Au1 Fr3 Sn4 in #59 by r²SCAN → theoretical smallest valence-to-conduction band separation at the same k-point 1.06 eV, bandgap calculated with spin–orbit coupling (SOC) 0.86 eV, theoretical minimum direct band gap with spin-orbit coupling 0.92 eV
Ba2SrF6 in Immm by GW (G0W0@r2SCAN) → theoretical smallest valence-to-conduction band separation at the same k-point 10.58 eV, Z factor at the valence band edge 0.80, spectral weight of the quasiparticle peak at the CBM 0.89, bandgap calculated with spin–orbit coupling (SOC) 10.54 eV, theoretical minimum direct band gap with spin-orbit coupling 10.57 eV
Hf1 Hg1 Se2 in #160 by HSE → theoretical smallest valence-to-conduction band separation at the same k-point 1.02 eV, bandgap calculated with spin–orbit coupling (SOC) 0.77 eV, theoretical minimum direct band gap with spin-orbit coupling 1.02 eV
Ba1 Ca2 Cl9 Cs3 in #164 by HSE → theoretical smallest valence-to-conduction band separation at the same k-point 6.55 eV, bandgap calculated with spin–orbit coupling (SOC) 6.44 eV
Rb2HPO4 in P21 by r²SCAN → theoretical smallest valence-to-conduction band separation at the same k-point 5.01 eV
Bi2Cu5B4O14 in P-1 by HSE → theoretical smallest valence-to-conduction band separation at the same k-point 3.69 eV, bandgap calculated with spin–orbit coupling (SOC) 3.58 eV
PuSbCl6 in R-3 by HSE → theoretical smallest valence-to-conduction band separation at the same k-point 3.22 eV
hexagonal MnTe by HSE → theoretical smallest valence-to-conduction band separation at the same k-point 2.15 eV, bandgap calculated with spin–orbit coupling (SOC) 1.06 eV; vs measured: smallest direct gap 1.3 eV (NiAs type, approximate), optical gap 1.35 eV (hexagonal, 80 K, optical absorption)
K2TcF6 in P42/mnm by HSE → theoretical smallest valence-to-conduction band separation at the same k-point 5.90 eV
Ag1 Au1 F6 K2 in #139 by r²SCAN → theoretical smallest valence-to-conduction band separation at the same k-point 0.44 eV, bandgap calculated with spin–orbit coupling (SOC) 0.32 eV
Ga4SnTe7 in Pmn21 by HSE → theoretical smallest valence-to-conduction band separation at the same k-point 1.57 eV, bandgap calculated with spin–orbit coupling (SOC) 1.41 eV, theoretical minimum direct band gap with spin-orbit coupling 1.55 eV
Y3ReO7 in C2221 by HSE → theoretical smallest valence-to-conduction band separation at the same k-point 1.87 eV